1. monoclinic AsLuS2 (Cm): GGA-PBEsol reciprocal of the direction-averaged inverse hole effective mass 0.913 m0, shear modulus (VRH average) 15.74 GPa, Hill-averaged Young's modulus 41.27 GPa, isotropic Poisson ratio (VRH) 0.311, aggregate compressional wave velocity V_P 3.303 km/s
2. monoclinic SSe3SnZn2 (Cm): r²SCAN reciprocal of the direction-averaged inverse hole effective mass 0.376 m0, largest normal-mode wavenumber at the simulation cell's Brillouin-zone center 327.2 cm^-1, enthalpy of mixing ΔH_mix from the I-42m end members Zn2SnSe4 and Zn2SnS4 3.045 meV/atom
3. rhombohedral H6NiSr (R-3m): TASK reciprocal of the direction-averaged inverse hole effective mass 0.585 m0
4. tetragonal Hf2O8TaY (I-4m2): LDA (remark: doubtful) reciprocal of the direction-averaged inverse hole effective mass 1.604 m0
5. tetragonal Ba3O4Pt (I4/mmm): r²SCAN (remark: doubtful) reciprocal of the direction-averaged inverse hole effective mass 2.898 m0
6. monoclinic Cd2InKSeTe3 (Cm): r²SCAN reciprocal of the direction-averaged inverse hole effective mass 0.359 m0, largest normal-mode wavenumber at the simulation cell's Brillouin-zone center 195.6 cm^-1
7. triclinic Br2ClY (P1): rev-vdW-DF2 reciprocal of the direction-averaged inverse hole effective mass 1.256 m0
8. trigonal Cd5Se2Te4Zn (P3m1): AM05 (remark: doubtful: the gap is so narrow that the bands may be inverted) reciprocal of the direction-averaged inverse hole effective mass 0.149 m0
9. Na2NbO3F (I4mm): LDA reciprocal of the direction-averaged inverse hole effective mass 1.621 m0
10. Cd2MgZn3Se6 (P1): r²SCAN reciprocal of the direction-averaged inverse hole effective mass 0.312 m0
11. tetragonal CsRb3Te2 (P-4m2): GGA-PBEsol reciprocal of the direction-averaged inverse hole effective mass 1.914 m0, shear modulus (VRH average) 5.15 GPa, Hill-averaged Young's modulus 13.57 GPa, C11 19.13 GPa, C12 9.52 GPa
12. monoclinic CsInO4RbY (P2/m): GGA-PBEsol reciprocal of the direction-averaged inverse hole effective mass 1.128 m0, shear modulus (VRH average) 44.77 GPa, Hill-averaged Young's modulus 114.9 GPa, isotropic Poisson ratio (VRH) 0.284, aggregate compressional wave velocity V_P 4.954 km/s